Calculated properties

According to rev-vdW-DF2, Ru(Me-amd)2(CO)2 adsorbed on Ru(0001) (Me-amd: N,N'-dimethylacetamidinate) has a shortest Ru(adsorbate)–Ru(surface) bond length of 2.71 Å, a minimum adsorbate–surface N–Ru distance of 2.14 Å, a minimum adsorbate–surface C–Ru distance of 2.06 Å, a minimum adsorbate–surface O–Ru distance of 2.15 Å, a longest ruthenium-nitrogen bond length in the adsorbate of 2.28 Å and a longest carbon-nitrogen bond length in the adsorbate of 1.48 Å.